DFT results

(001)-oriented intermetallic Rh3In2Al surface in P2/m by RPBE => DFT-RPBE adsorption energy E_ads of H -0.08 eV
copper cobalt telluride (Cu12Co2Te13) in P1, (001) slab, slab: large by RPBE => DFT-RPBE adsorption energy E_ads of H -0.21 eV, DFT-RPBE adsorption energy E_ads of S -1.36 eV, RPBE adsorption energy of H relative to that of S 1.15 eV
molybdenum nickel germanide (Mo3NiGe4) in R3, (10-11) slab, slab: large by RPBE => DFT-RPBE adsorption energy E_ads of H -0.15 eV, DFT-RPBE adsorption energy E_ads of N -0.11 eV, RPBE adsorption energy of H relative to that of N -0.04 eV
Pd2Ta5Mo2N6 in R3m, (0001) surface by RPBE => DFT-RPBE adsorption energy E_ads of H -0.19 eV
tantalum telluride (Ta3Te2) in I4/mmm, (001) slab by RPBE => DFT-RPBE adsorption energy E_ads of H 0.46 eV, DFT-RPBE adsorption energy E_ads of O 1.67 eV, RPBE adsorption energy of H relative to that of O -1.21 eV
gallium chromium oxide (GaCr2O5) in Cmcm, (110) slab by RPBE => DFT-RPBE adsorption energy E_ads of H -0.68 eV
yttrium cobalt boride (YCo4B4) in P4_2/nmc, (001) slab by RPBE => DFT-RPBE adsorption energy E_ads of H -0.81 eV, DFT-RPBE adsorption energy E_ads of S -2.78 eV, RPBE adsorption energy of H relative to that of S 1.97 eV
molybdenum oxide (MoO2) in Pbcn, (110) slab, slab: large by RPBE => DFT-RPBE adsorption energy E_ads of H -0.45 eV
half-Heusler ScNiSb by RPBE => DFT-RPBE adsorption energy E_ads of H -0.35 eV
Co7Si18 in R-3m, (0001) surface by RPBE => DFT-RPBE adsorption energy E_ads of H -0.41 eV, DFT-RPBE adsorption energy E_ads of S -0.25 eV, RPBE adsorption energy of H relative to that of S -0.16 eV
manganese rhodium palladium iodide (Mn10RhPd33I2) in Amm2, (001) slab by RPBE => DFT-RPBE adsorption energy E_ads of H 0.07 eV, ΔE_ads(CO) at the RPBE level -0.02 eV, RPBE-calculated ΔE_ads(H) − ΔE_ads(CO) 0.09 eV
TaNiTe2 in Pmna, (010) surface by RPBE => DFT-RPBE adsorption energy E_ads of H 0.72 eV, ΔE_ads(OH) at the RPBE level 1.59 eV, RPBE-calculated ΔE_ads(H) − ΔE_ads(OH) -0.87 eV
(120)-oriented Ti2Cu2GeSi surface in Pmn2_1, slab: large by RPBE => DFT-RPBE adsorption energy E_ads of H -0.39 eV
(111)-oriented intermetallic CaPt12Zn3 surface in Im-3m by RPBE => DFT-RPBE adsorption energy E_ads of H -0.56 eV, ΔE_ads(OH) at the RPBE level -0.07 eV, RPBE-calculated ΔE_ads(H) − ΔE_ads(OH) -0.49 eV
(010)-oriented intermetallic MnCo surface in Cmmm by RPBE => DFT-RPBE adsorption energy E_ads of H -0.30 eV
CuSn2As3 in Cc, (010) surface by RPBE (remark: relaxed again to a volume 9% larger than its try's) => DFT-RPBE adsorption energy E_ads of H -0.15 eV
(001)-oriented intermetallic Mn3Pd6Pb surface in P4/mmm by RPBE => DFT-RPBE adsorption energy E_ads of H -0.06 eV
gadolinium nickel cobalt oxide (GdNi3Co4O12) in Im-3, (100) slab, slab: large by RPBE => DFT-RPBE adsorption energy E_ads of H -1.62 eV, DFT-RPBE adsorption energy E_ads of Cl 0.19 eV, RPBE adsorption energy of H relative to that of Cl -1.81 eV
ruthenium gallium germanide (Ru2GaGe) in Fm-3m, (110) slab by RPBE => DFT-RPBE adsorption energy E_ads of H -0.20 eV, DFT-RPBE adsorption energy E_ads of S -1.19 eV, RPBE adsorption energy of H relative to that of S 0.99 eV
iridium telluride (Ir2Te3) in R-3c, (01-12) slab, slab: large by RPBE => DFT-RPBE adsorption energy E_ads of H -0.20 eV, ΔE_ads(OOH) at the RPBE level 3.72 eV, RPBE-calculated ΔE_ads(H) − ΔE_ads(OOH) -3.92 eV
magnesium iron titanium nitride (Mg2FeTi3N6) in C2/m, (131) slab, slab: large by RPBE => DFT-RPBE adsorption energy E_ads of H -0.52 eV, ΔE_ads(OH) at the RPBE level -0.13 eV, RPBE-calculated ΔE_ads(H) − ΔE_ads(OH) -0.39 eV
NbGa2 in Cmmm, (311) surface by RPBE => DFT-RPBE adsorption energy E_ads of H -0.29 eV
(10-11)-oriented NiAs-type CoSb surface by RPBE => DFT-RPBE adsorption energy E_ads of H 0.06 eV, DFT-RPBE adsorption energy E_ads of S -0.26 eV, RPBE adsorption energy of H relative to that of S 0.31 eV
lanthanum copper telluride (La4Cu2Te3) in C2/m, (20-3) slab by RPBE => DFT-RPBE adsorption energy E_ads of H -0.63 eV